Calculated properties

## Mg3S2Se2Te2Zn3 (C2, No. 5)
TPSSh results
remark: doubtful: it includes the strain energy of another functional's geometry
excess enthalpy over a mechanical mixture of Imm2 Mg3SSeTe and Imm2 Zn3SSeTe: -15.27 meV per atom

## C4Nb2TaTi (P3m1, No. 156)
r²SCAN results
lowest optical-branch frequency at the BZ center (negative for an imaginary mode): 99.50 cm⁻¹